Computed values

TiTa2VSi8 in C2, neutral Ta vacancy, 36-atom cell, from the pure elements by PBEsol -> defect formation enthalpy ΔHf 1.12 eV
h-gallium monotelluride, Cd on the Te site, on 1 of 16 sublattice sites by PET-OMat-S+D3(BJ) (machine-learned potential) -> energy of substitution 2.15 eV
HfPtGa in P-62c, #190 by MS1 -> density of states within about 0.4 eV of the Fermi energy 0.324 states/eV per atom
Ti3Fe in C2/m by MACE-MPA-0 (machine-learned potential) -> volume 14.8 Å3/atom
BaMgSnAs2 in Cmc21, (100) surface, 4.5 Å film by WC -> ionisation energy 3.27 eV
Y2Au2Pb in P42/mnm, #136 by HSEsol (remark: doubtful) -> density of states within about 0.4 eV of the Fermi energy 0.326 states/eV per atom
Mg5HfAu6 in P-1, #2, neutral Mg-site vacancy (site 3 of 3), 24-atom host supercell by r2SCAN -> mean radial shift ⟨Δr⟩ of the defect's first neighbours (negative if inward) -0.160 Å, maximum host-atom displacement Δr_max 0.197 Å
IrZnIn2 in P63/mmc, #194, neutral Ne interstitial, supercell size: 32 atoms, reference: pure elements by r2SCAN+SOC (remark: doubtful: it includes the strain energy of another functional's geometry) -> defect formation enthalpy ΔHf 2.44 eV
La4RhPd in P4/mcc, (101) surface, 9.5 Å film by HSE06 -> work function Φ 2.72 eV
InGaPAs in P2221, #17, Sb on the As site, on 1 of 8 sublattice sites by r2SCAN+rVV10 -> computed widest gap in the density of states around EF 0.718 eV, computed occupied-unoccupied gap 0.718 eV
RhAuCuZn in F-43m, neutral Zn vacancy, 32-atom cell, from the pure elements by r2SCAN+D3(BJ) -> defect formation enthalpy ΔHf 2.15 eV
Au3Cu in Pmmm, (110) surface, 4.1 Å film by r2SCAN -> density of states within about 0.2 eV of the Fermi energy 0.340 states/eV per atom